Computed values

| Crystal | Space group | System | Method | Result |
|---|---|---|---|---|
| CdHgZn2S4 (cadmium mercury zinc sulfide) | Pm, No. 6 | in the CdHgZn2Se4 lattice | SevenNet-l3i5+D3(BJ) (machine-learned potential) | VRH shear modulus G 20.31 GPa; modulus of elasticity (Hill average) 49.95 GPa; polycrystalline Poisson's ratio ν (Hill average) 0.230; polycrystalline longitudinal sound velocity 3.542 km s⁻¹; shear sound speed (polycrystalline) 2.098 km s⁻¹; θD from elastic constants 234.3 K |
| tetragonal ZrOS | P4/nmm | - | PET-OMat-S (machine-learned potential) | VRH shear modulus G 79.58 GPa; modulus of elasticity (Hill average) 205.1 GPa; elastic modulus C11 254.5 GPa; elastic modulus C12 121.7 GPa; elastic modulus C13 110.3 GPa; elastic modulus C33 259.7 GPa |
| gamma-Na2UF6 | - | - | SevenNet-l3i5 (machine-learned potential) | VRH shear modulus G 18.71 GPa; modulus of elasticity (Hill average) 48.43 GPa; polycrystalline Poisson's ratio ν (Hill average) 0.294; polycrystalline longitudinal sound velocity 3.570 km s⁻¹; shear sound speed (polycrystalline) 1.927 km s⁻¹; θD from elastic constants 262.2 K |
| SrIn2 | P6/mmm | - | PET-OMAD-S (machine-learned potential) | VRH shear modulus G 16.14 GPa; modulus of elasticity (Hill average) 40.57 GPa; elastic modulus C11 73.16 GPa; elastic modulus C12 23.49 GPa; elastic modulus C13 26.62 GPa; elastic modulus C33 21.51 GPa |
| intermetallic MnCoNi2 | C2/m, No. 12 | - | PET-OMat-S (machine-learned potential) | VRH shear modulus G 73.58 GPa; modulus of elasticity (Hill average) 186.8 GPa; polycrystalline Poisson's ratio ν (Hill average) 0.270; polycrystalline longitudinal sound velocity 5.247 km s⁻¹; shear sound speed (polycrystalline) 2.947 km s⁻¹; θD from elastic constants 434.7 K |
| intermetallic MgScTa | I4mm, No. 107 | - | MACE-MPA-0 (machine-learned potential) | VRH shear modulus G 21.64 GPa; modulus of elasticity (Hill average) 58.47 GPa; elastic modulus C11 163.8 GPa; elastic modulus C12 14.64 GPa; elastic modulus C13 42.77 GPa; elastic modulus C33 80.00 GPa |
| Sn3PtS2Se6 | P2/m, No. 10 | - | MACE-MPA-0+D3(BJ) (machine-learned potential) | VRH shear modulus G 21.44 GPa; modulus of elasticity (Hill average) 54.53 GPa; polycrystalline Poisson's ratio ν (Hill average) 0.272 |
| ZnHgTe2 | P21/m | - | rev-vdW-DF2 | VRH shear modulus G 10.18 GPa; modulus of elasticity (Hill average) 26.29 GPa; polycrystalline Poisson's ratio ν (Hill average) 0.292 |